Computed values

* GePN3 (space group P21): DD-r²SCANH with spin-orbit coupling computed E_gap 6.38 eV
* Zr3VFe8 (space group P3m1): r2SCAN computed E_gap 0.00 eV